Task: estimate the r2SCAN+rVV10 result for an S atom (bonded to 2 C, and to 2 Cu of the surface) of intact adsorbed Et2S on adsorbate-free Cu(111) (at a coverage of 1.14/nm²).
Answer: bond length S-C 1.83 Å, bond length S-Cu (to the surface) 2.29 Å and height above the adsorbate-free surface's top heavy atom 2.0 Å

Q: What does r2SCAN+rVV10 give for an S atom (in C4H9S; bonded to C, and to Zr of the surface; accepting an H bond from O) of reacted BuSH (split into C4H9S (on Zr) and H (on O)) on bare monoclinic-phase ZrO2 (-111) substrate (at a coverage of 0.75/nm²) (remark: other products may be lower)?
A: The bond length S-C is 1.83 Å, the bond length S-Zr (to the surface) is 2.61 Å, the hydrogen-bond length from H to its acceptor (accepted from O) is 2.44 Å and the height above the adsorbate-free surface's top heavy atom is 1.0 Å.